Calculated properties

Calculations on Sc2SeO6 in P2_12_12_1 with r2SCAN yield a net magnetic moment of 0.00 μB per atom. With HSE06, we obtain for α-Zn3(PO4)2 in C2/c a net magnetic moment of 0.00 μB per atom. With HSE06, we obtain for CaGeTe2 in Pm a net magnetic moment of 0.00 μB per atom. Calculations on MoI3 in P6_3/mcm with r2SCAN+U+rVV10 yield a net magnetic moment of 0.00 μB per atom. Calculations on Pb2IClF2 in P4/nmm with r2SCAN+rVV10 yield a net magnetic moment of 0.00 μB per atom. Calculations on W2AlB2 in P4/mbm with r2SCAN yield a net magnetic moment of 0.00 μB per atom. With r2SCANh, we obtain for Mg2BiN in R-3m a net magnetic moment of 0.00 μB per atom. Calculations on MgZr5In3 in P6_3/mcm with r2SCAN yield a net magnetic moment of 0.00 μB per atom. Calculations on La2HgS4 in I-42d with r2SCAN yield a net magnetic moment of 0.00 μB per atom. Calculations on LiNbO3-type ZnTiO3 with r2SCAN+rVV10 yield a net magnetic moment of 0.00 μB per atom. Calculations on Y3SiTe2 in Immm with r2SCAN+rVV10 yield a net magnetic moment of 0.00 μB per atom. Calculations on HfTi2C3 in Immm with r2SCAN yield a net magnetic moment of 0.00 μB per atom.